First-principles data

Within LDA, the neutral O vacancy (V_{O}) (site 2 of 4) in AsNbO₄ (space group Pc) (24 atoms per supercell) is found to have a calculated widest DOS gap near the Fermi level E_F of 1.410 eV and a calculated ε(lowest unoccupied) − ε(highest occupied) of 0.666 eV.

A neutral Zn-on-Pd antisite (Zn_{Pd}) (next to 2 Hf, 4 Pd and 6 Zn) in HfPd₆Zn₅ (space group Cmmm) (supercell size: 36 atoms, reference: pure elements) was studied in PET-MAD-S 1.6 (machine-learned potential), where its formation enthalpy equals 1.43 eV.

MnNiS₄ (space group C2/m) was studied in rVV10, where its average volume per atom equals 17.1 A^3/atom.

Within r2SCAN+rVV10, the neutral Pt vacancy (V_{Pt}) (next to 12 Pt) in Pt₇Ge (space group Fm3̄m) (32-atom supercell, Pt-rich conditions) is found to have a formation enthalpy of 1.02 eV.

Within WC, AgGa₇ (space group Fm3̄m) (remark: doubtful) is found to have an electronic density of states near the Fermi level (within about 0.4 eV) of 0.407 states/eV per atom.

Within r2SCAN, Hf2Zr3C2N3 (space group Cm) is found to have an electronic density of states near the Fermi level (within about 0.4 eV) of 0.224 states/eV per atom.

A Bi substitutional on Pb (Bi_{Pb}) in lead diselenide (PbSe₂) (space group I4/mcm) (site fraction 1/8) was studied in rMS-RPBEl, where its calculated ε(lowest unoccupied) − ε(highest occupied) equals 0.000 eV.

LaBiO₃(010) (space group P2₁/c) (12.7-Å-thick slab) was studied in PBEsol (remark: doubtful: the cells may differ in a second way, such as a distortion that only some of them made, so their differences needn't come from the stated change), where its specific surface energy equals 0.46 J m⁻².

Mo2SSe2Te (space group C2/m) was studied in LDA, where its calculated E_g^dir equals 1.301 eV.

Within PBEsol+U+D3, Sb substituting for Se (site 2 of 2) in LaCu2BiO2Se2 (space group P4mm) (1 in 8) (remark: doubtful) is found to have a net spin magnetisation per cell of 0.285 μB and a highest spin magnetic moment among all atomic sites of 0.062 μB.

Within LDA, D019 Ti₃Sn(101̄1) (10.3-Å-thick slab) is found to have an electronic density of states near the Fermi level (within about 0.2 eV) of 1.394 states/eV per atom.

Within MS-PBEl, Cd₄I₅Br₃ (space group Pm) (remark: doubtful: it includes the strain energy of another functional's geometry) is found to have a ΔE_mix vs. R3̄m CdBr₂ and R3̄m CdI₂ of 4.412 meV per atom.

Within PBEsol, TiNb₂Ru₃(112̄0) (space group P3̄m1) (4.4-Å-thick slab) is found to have a specific surface energy of 2.25 J m⁻².

Within PBEsol, an Al substitutional on Ru (Al_{Ru}) in Sr₂TiRuO₆ (space group Fm3̄m) (site fraction 1/4) is found to have a spin polarization ratio near the Fermi energy of -55.60 %, a net spin magnetisation per cell of 6.938 μB and a highest spin magnetic moment among all atomic sites of 1.258 μB.

Within r2SCAN+D3(BJ), a sheet of InGaSe3 (space group C2/m) (1 layer) is found to have a directional harmonic mean hole mass ⟨1/m_h*⟩⁻¹ of 2.750 mₑ.

An Al substitutional on Si (Al_{Si}) (5-fold site) in MgLa₂Cu₄Si₃ (space group C222) (site fraction 1/9) was studied in HSE06, where its electronic density of states near the Fermi level (within about 0.4 eV) equals 0.377 states/eV per atom.